DFT results

Within HSE06 ΔSCF on r2SCAN geometries, the nearest metal to an H on metal at an O vacancy holding two H (charge 0) in InGaZnO4 quenched into the amorphous state at 270 K ps⁻¹ (remark: not checked against measurements; a learned potential made the glass; some sites include a lasting rearrangement of the glass) is found to have a Zn 2p BE shift vs. the defect-free film's Zn mean (highest of 5 sites occupied by Zn) of 0.27 eV and a site-to-site variation (1σ) in the Zn 2p core-level shift across the 5 sites where the atom in question is Zn of 0.09 eV.